First-principles data

| crystal | space group | system | functional | volume [Å³ per atom] |
|---|---|---|---|---|
| V₂Ni₃Pd₃ | Pmmm | 1 + 1 superlattice | DFT-PBEsol | 12.4 |